First-principles data

rev-vdW-DF2 run on the reaction MoO3* → MoO2* + O* on Mo(111) (remark: this method missed its lab check) finished: transition-state energy relative to the adsorbed reactant = 0.69 eV, ETS − E(gas-phase reactant) = -7.05 eV
rev-vdW-DF2 run on B–O bond scission of BO* to B* + O* over Ru(0001) (remark: this method missed its lab check) finished: transition-state energy relative to the adsorbed reactant = 1.89 eV
rev-vdW-DF2 run on the reaction Ir(hfac)(CO)2* → Ir(CF3C(O)CC(CF3)O)(CO)2* + H* on Ir(211), hfac: hexafluoroacetylacetonate (remark: this method missed its lab check) finished: transition-state energy relative to the adsorbed reactant = 1.58 eV, ETS − E(gas-phase reactant) = -2.62 eV
RPBE//rev-vdW-DF2 run on Si2H6(ads) → SiH3SiH2(ads) + H(ads) on MoSi2(112) (tetragonal, Si termination, O precoverage 7.3 nm⁻²), lateral cell area: 1.24 nm² (remark: the surface itself rearranges; the layer rearranges into a lower form than its reference; the layer has a lower arrangement that the search missed; counts from the reactant's rearranged layer; may include a further rebuilding of the surface; a lower path may have been missed; the reactant is unbound in this method, so this means little) finished: transition-state energy relative to the adsorbed reactant = 0.50 eV
optB88-vdW//rev-vdW-DF2 run on the reaction CH3NHCH* → CH3NHC* + H* on Si-terminated MnP-type RhSi(011) (axes b < a < c) (remark: the same calculation in rev-vdW-DF2 missed its lab check) finished: transition-state energy relative to the adsorbed reactant = 1.50 eV
optB88-vdW//rev-vdW-DF2 run on dissociation of adsorbed Al(C2H5)F2 into adsorbed AlF2 and C2H5 on the Al-terminated Al3Ti(110) surface (remark: the same calculation in rev-vdW-DF2 missed its lab check; the top lies below the separated reactants or products) finished: transition-state energy relative to the adsorbed reactant = 0.53 eV, ETS − E(gas-phase reactant) = -1.42 eV
optB88-vdW//rev-vdW-DF2 run on elementary step SiH2Cl2* → SiH2Cl* + Cl* on NiSi(111) (Ni/Si termination, Si precoverage 2.6 nm⁻²), lateral cell area: 1.16 nm² (remark: the same calculation in rev-vdW-DF2 missed its lab check on clean surfaces' barriers) finished: transition-state energy relative to the adsorbed reactant = 1.01 eV, reverse barrier referenced to the products adsorbed separately = 1.69 eV, ETS − E(gas-phase reactant) = 0.52 eV
rev-vdW-DF2 run on reaction TiCp2* → Ti(Cp)* + (Cp)* on Si-terminated C54-TiSi2(111) (remark: this method missed its lab check; DFT didn't follow the whole path) finished: transition-state energy relative to the adsorbed reactant = 0.81 eV
r2SCAN+rVV10//rev-vdW-DF2 run on Ta(CH3O)(NH)(ads) → Ta(CH3O)(ads) + NH(ads) on ε-TaN(10-11) (N termination) (remark: the same calculation in rev-vdW-DF2 missed its lab check; the saddle has no imaginary mode on a rigid slab) finished: transition-state energy relative to the adsorbed reactant = 0.84 eV
r2SCAN+rVV10//rev-vdW-DF2 run on NH2(ads) → NH(ads) + H(ads) on the Rh(111) surface (remark: the same calculation in rev-vdW-DF2 missed its lab check; the slab's lower magnetic state isn't used) finished: transition-state energy relative to the adsorbed reactant = 0.91 eV
optB88-vdW//rev-vdW-DF2 run on reaction Al(CH3CH(CH2)CH3)2(Me-amd)* → Al(CH3CH(CH2)CH3)(Me-amd)* + CH3CH(CH2)CH3* on Al-terminated RuAl(100), Me-amd: N,N'-dimethylacetamidinate (remark: the same calculation in rev-vdW-DF2 missed its lab check) finished: transition-state energy relative to the adsorbed reactant = 0.61 eV, ETS − E(gas-phase reactant) = -1.37 eV